Simulation summary

PBEsol predicts that MnZnS2 (Cm) has a smallest first-neighbour distance of zinc of 2.315 Å and a longest Zn–X distance (X = first-shell neighbor) of 2.330 Å.

PBEsol gives ZnSiO$_3$ (zinc metasilicate) (Cm, No. 8) a smallest first-neighbour distance of zinc of 1.825 Å and a longest Zn–X distance (X = first-shell neighbor) of 2.146 Å.

PBE predicts that Fe6ZnSi (P2/m) has a smallest first-neighbour distance of zinc of 2.469 Å and a longest Zn–X distance (X = first-shell neighbor) of 3.033 Å.

PBE predicts that EuZnAlP2 (P21/m) has a smallest first-neighbour distance of zinc of 2.463 Å and a longest Zn–X distance (X = first-shell neighbor) of 2.550 Å.

PBEsol gives ordered ZnS$_{0.5}$Se$_{0.5}$ (Cm, No. 8) a smallest first-neighbour distance of zinc of 2.316 Å and a longest Zn–X distance (X = first-shell neighbor) of 2.441 Å.

PBEsol gives CdZnAl$_4$O$_8$ (Cm, No. 8) a smallest first-neighbour distance of zinc of 1.945 Å and a longest Zn–X distance (X = first-shell neighbor) of 1.991 Å.

PBE predicts that MgCdZn$_2$O$_4$ (Pm, No. 6) has a smallest first-neighbour distance of zinc of 1.967 Å and a longest Zn–X distance (X = first-shell neighbor) of 2.041 Å.

PBEsol gives PbZnS2 (Cm) a smallest first-neighbour distance of zinc of 2.236 Å and a longest Zn–X distance (X = first-shell neighbor) of 2.266 Å.

r²SCAN predicts that Mg3Zn3SSe5 (Cm) has a smallest first-neighbour distance of zinc of 2.389 Å and a longest Zn–X distance (X = first-shell neighbor) of 2.506 Å.

PBEsol gives NiZnGa$_4$ (C2/m, No. 12) a smallest first-neighbour distance of zinc of 2.554 Å and a longest Zn–X distance (X = first-shell neighbor) of 2.667 Å.

PBE predicts that Cd$_4$Zn$_2$Se$_3$Te$_3$ (Cm, No. 8) has a smallest first-neighbour distance of zinc of 2.473 Å and a longest Zn–X distance (X = first-shell neighbor) of 2.681 Å.

r²SCAN predicts that ordered Mg$_{0.5}$Zn$_{0.5}$O (Cm, No. 8) has a smallest first-neighbour distance of zinc of 1.965 Å and a longest Zn–X distance (X = first-shell neighbor) of 1.992 Å.